Computed values

With LDA, we obtain for SiTa (I4̄m2) an E_form of 0.11 eV per atom.
Calculations on GeNiSi (F4̄3m) with PBEsol yield an E_form of -0.30 eV per atom.
With SevenNet-l3i5 (machine-learned potential), we obtain for Zn₂Cu₃S₅ (I4/mmm) an E_form of -0.22 eV per atom.
Calculations on SnPbSr₂O₆ (Fm3̄m) with LDA yield an E_form of -2.29 eV per atom.
Calculations on Pb2HfZrO6 (P4/mmm) with revTPSS (remark: doubtful: it includes the strain energy of another functional's geometry) yield an E_form of -2.51 eV per atom.
Calculations on InAgSeS (I2₁2₁2₁) with LDA yield an E_form of -0.44 eV per atom.
Calculations on HfSeTe (P3m1) with PET-OMat-S (machine-learned potential) (remark: doubtful: it includes the strain energy of another functional's geometry) yield an E_form of -1.06 eV per atom.
With vdW-DF-C09, we obtain for Fe₆LuGe₃Si₃ (P6̄m2) (remark: doubtful: it includes the strain energy of another functional's geometry) an E_form of -0.44 eV per atom.
Calculations on TiSSe (P6₃mc) with PBE+D3(BJ) yield an E_form of -1.14 eV per atom.
Calculations on Na4OI2 (I4/mmm) with PBE (remark: doubtful: it includes the strain energy of another functional's geometry) yield an E_form of -1.33 eV per atom.
With PBEsol, we obtain for YNa₃Cl₆ (Fm3̄m) an E_form of -1.92 eV per atom.
Calculations on SnGe₂S₃ (I4/mmm) with PBE yield an E_form of -0.27 eV per atom.